Simulation summary

## amorphous Si3N4 with 4.3 NH2 and 4.3 NH per 100 Å² of surface, reaction N-H* + Ru(EtCp)2 → N-Ru(EtCp)* + EtCpH (Ru(EtCp)2 = bis(ethylcyclopentadienyl)ruthenium) at a full inhibitor layer of acetic acid (bound by AcOH + NH2* → C2H3O2* + NH3; 4.3 per nm²), less one molecule per cell,, 1.16 nm² supercell, gas pressure 10 Pa
transition-state theory on HSE06-D3(BJ)//r2SCAN+rVV10 results
remark: not checked against measurements; its edge-sharing tetrahedra may be unusually reactive; one patch of a glass that a learned potential made; the separated products may be too high; the slab has a lower form; with estimated vibrations
Arrhenius activation energy for desorption of the gaseous product at 250 °C: 1.09 eV
log10 k in s⁻¹ for the product desorption step at 250 °C: 7.9

## amorphous SiO2 with 4.1 OH per nm², reaction C3H9OSi* + H* → C3H10OSi at a full inhibitor layer of (diethylamino)trimethylsilane (bound by SiMe3(NEt2) + H* → SiC3H9* + C4H11N; 2.8 per nm²), 1.45 nm² cell
transition-state theory on HSE06-D3(BJ)//r2SCAN+rVV10 results
remark: r2SCAN+rVV10 missed its lab check on layers' densities and losses; one patch of a glass that a learned potential made; the slab has a lower form; with estimated vibrations
Arrhenius activation energy for desorption of the gaseous product at 250 °C: 0.63 eV
log10 k in s⁻¹ for the product desorption step at 250 °C: 11.4

## clean Ru(0001) surface, reaction [C4H10O3P]H* + Hf(NEtMe)4 → [C4H10O3P]Hf(NEtMe)3* + HNEtMe (Hf(NEtMe)4 = tetrakis(ethylmethylamido)hafnium) at a full inhibitor layer of butylphosphonic acid (bound by BuPO3H2 → PC4H10O3* + ½ H2; 5.7 per nm²), less one molecule per cell,, 1.57 nm² supercell, gas pressure 10 Pa
transition-state theory on optB88-vdW//r2SCAN+rVV10 results
remark: not checked against measurements; a chelated product may be lower; a product has no bond to the surface, and might desorb; the reference layer relaxed to a lower form; the separated products may be too high; with estimated vibrations
Arrhenius activation energy for desorption of the gaseous product at 250 °C: 1.08 eV
log10 k in s⁻¹ for the product desorption step at 250 °C: 5.7

## hydroxylated monoclinic ZrO2(-111), with 4.5 bridging OH per nm², reaction C4H12NOSi* + H2 → C4H13NOSi + H* at a full inhibitor layer of bis(dimethylamino)dimethylsilane (bound by SiMe2(NMe2)2 + H* → SiC4H12N* + C2H7N; 2.3 per nm²), 1.33 nm² cell, gas at 10 Pa
transition-state theory on optB88-vdW//r2SCAN+rVV10 results
remark: r2SCAN+rVV10 missed its lab check on layers' densities and losses; other bonds change too; with estimated vibrations
Arrhenius activation energy for desorption of the gaseous product at 250 °C: 1.29 eV
log10 k in s⁻¹ for the product desorption step at 250 °C: 8.7

## a-Al2O3 with an OH site density of 7.2 sites/nm², reaction O-H* + HfCpCl3 → O-Hf(C5H5)Cl2* + HCl (HfCpCl3 = trichloro(cyclopentadienyl)hafnium), 1.11 nm² supercell, gas pressure 10 Pa
transition-state theory on HSE06-D3(BJ)//r2SCAN+rVV10 results
remark: not checked against measurements; one patch of a glass that a learned potential made; other bonds change too; the slab has a lower form; with estimated vibrations
Arrhenius activation energy for desorption of the gaseous product at 250 °C: 0.50 eV
log10 k in s⁻¹ for the product desorption step at 250 °C: 10.5

## a-HfO2 with an OH site density of 6.7 sites/nm², reaction O-H* + MoO2Cl2 → O-MoO2Cl* + HCl, 1.19 nm² supercell, gas pressure 10 Pa
transition-state theory on optB88-vdW//r2SCAN+rVV10 results
remark: not checked against measurements; one patch of a glass that a learned potential made; with estimated vibrations
Arrhenius activation energy for desorption of the gaseous product at 250 °C: 0.29 eV
log10 k in s⁻¹ for the product desorption step at 250 °C: 13.0

## a-TiO2 with an OH site density of 4.1 sites/nm², reaction O-H* + Hf(NMe2)4 → O-Hf(NMe2)3* + HNMe2 (Hf(NMe2)4 = tetrakis(dimethylamido)hafnium), 1.46 nm² supercell, gas pressure 10 Pa
transition-state theory on r2SCAN+rVV10 results
remark: not checked against measurements; one patch of a glass that a learned potential made
Arrhenius activation energy for desorption of the gaseous product at 250 °C: 1.26 eV
log10 of the frequency factor for desorption of the gaseous product in s⁻¹ at 250 °C: 18.0
log10 k in s⁻¹ for the product desorption step at 250 °C: 5.8

## AlN(0001) with 0.75 ML NH2 + 0.25 ML NH3 on the surface Al atoms, reaction N-H* + MoF6 → N-MoF5* + HF, 1.00 nm² supercell, gas pressure 10 Pa
transition-state theory on HSE06-D3(BJ)//r2SCAN+rVV10 results
remark: not checked against measurements; other bonds change too; the polar slab has an unscreened field
Arrhenius activation energy for desorption of the gaseous product at 250 °C: 0.49 eV
log10 k in s⁻¹ for the product desorption step at 250 °C: 10.3

## amorphous WO3 with 4.1 OH per nm² (a model of tungsten's native oxide), reaction O-H* + Hf(MeCp)2Me(OMe) → O-Hf(MeCp)2Me* + MeOH (Hf(MeCp)2Me(OMe) = methoxo(methyl)bis(methylcyclopentadienyl)hafnium), 1.46 nm² cell, gas at 10 Pa
transition-state theory on r2SCAN+rVV10 results
remark: not checked against measurements; an upper limit; one patch of a glass that a learned potential made
Arrhenius activation energy for desorption of the gaseous product at 250 °C: 0.49 eV
log10 of the frequency factor for desorption of the gaseous product in s⁻¹ at 250 °C: 17.3
log10 k in s⁻¹ for the product desorption step at 250 °C: 12.6

## bare TiN(100) slab, reaction C4H9S* + H2 → BuSH + H* at a full inhibitor layer of butanethiol (bound by BuSH → C4H9S* + ½ H2; 5.6 per nm²), 1.78 nm² supercell, gas pressure 10 Pa
transition-state theory on rev-vdW-DF2//r2SCAN+rVV10 results
remark: r2SCAN+rVV10 missed its lab check on layers' densities and losses; with estimated vibrations
Arrhenius activation energy for desorption of the gaseous product at 250 °C: 0.64 eV
log10 k in s⁻¹ for the product desorption step at 250 °C: 12.8

## 4H-SiC(0001) slab with every top-layer silicon atom terminated by one hydrogen atom, reaction Mo(CO)6 → Mo(CO)5* + CO, 0.98 nm² supercell, gas pressure 10 Pa
transition-state theory on HSE06-D3(BJ)//r2SCAN+rVV10 results
remark: not checked against measurements; on the hexagonally stacked one of this polytype's two terraces
Arrhenius activation energy for desorption of the gaseous product at 250 °C: 0.10 eV
log10 k in s⁻¹ for the product desorption step at 250 °C: 12.6

## amorphous Ta2O5 with 4.7 OH per nm², reaction O-H* + Mo(NtBu)2(NMe2)2 → O-Mo(NtBu)2(NMe2)* + HNMe2 (Mo(NtBu)2(NMe2)2 = bis(tert-butylimido)bis(dimethylamido)molybdenum), 1.27 nm² cell, gas at 10 Pa
transition-state theory on rev-vdW-DF2//r2SCAN+rVV10 results
remark: not checked against measurements; a lower, reacted state exists; an upper limit; one patch of a glass that a learned potential made; the slab has a lower form
Arrhenius activation energy for desorption of the gaseous product at 250 °C: 0.74 eV
log10 k in s⁻¹ for the product desorption step at 250 °C: 11.3

## a-Si2N2O (NH2: 1.7 nm⁻², OH: 3.4 nm⁻², NH: 3.4 nm⁻²), reaction O-H* + HfCl4 → O-HfCl3* + HCl, 1.18 nm² supercell, gas pressure 10 Pa
transition-state theory on r2SCAN+rVV10 results
remark: not checked against measurements; its edge-sharing tetrahedra may be unusually reactive; one patch of a glass that a learned potential made; the adsorbed by-product has given its proton to another atom; the slab has a lower form
Arrhenius activation energy for desorption of the gaseous product at 250 °C: 0.61 eV
log10 of the frequency factor for desorption of the gaseous product in s⁻¹ at 250 °C: 16.2
log10 k in s⁻¹ for the product desorption step at 250 °C: 10.3